Computed values

PdCu3As2(001) (P-4m2, tetragonal), film 17.7 angstroms in thickness / LDA / density of states within about 0.2 eV of the Fermi energy: 0.432 states/eV per atom
MnAsPO6 (P312, trigonal) / PBEsol / electron band mass: 0.41 m_0